First-principles data

the aqueous equilibrium [Ce(H2O)8]³⁺ + C4H5NO4²⁻ ⇌ [Ce(C4H5NO4)(H2O)6]⁺ + 2 H2O, ligand, in any protonation state: L-aspartate / PBE0-D3(BJ)/SMD//B3LYP-D4 with 12 explicit outer waters (remark: the same calculation in ωB97M-V/SMD missed its lab check; the method's mean absolute error on like measurements is 3.3 log units) / lg K for complex formation at 25 °C: 9.6